[r²SCAN+rVV10] bare Al(111) slab, surface Al atom (bonded to 9 Al, and to Ga of the adsorbate; level with the adsorbate-free surface's top heavy atom; one of 3 alike) beside the adsorbed product of the step GaMe3 → GaMe2* + Me*, coverage 0.91 per nm² (remark: the product may have lower forms): minimum Al–Al bond length = 2.78 Å, largest bonded Al–Al distance = 2.89 Å, Al–Ga bond length to the adsorbate = 2.81 Å